First-principles data

[OFR2] Ga2InP2As (No. 1) (remark: doubtful: it includes the strain energy of another functional's geometry): energy of mixing ΔE_mix (reference states: Ga3P2As and In3P2As, both in space group C222) = 16.03 meV atom⁻¹
[HSE06] W4TaTi (No. 65): theoretical E_g = 0.00 eV
[PET-OMat-S (machine-learned potential)] Mg4PbS3Se2 (No. 12): V/N = 21.1 Å³ per atom
[HSE06] CdCaSrAsSb (No. 36), uniaxially strained by +2% along [100]: a = 4.612 Å, lattice constant b = 17.09 Å, lattice parameter c = 7.579 Å, crystallographic density D_x = 4.856 g cm⁻³, mean nearest-neighbor separation = 2.900 Å, shortest Sb–neighbor distance in the first coordination shell = 2.940 Å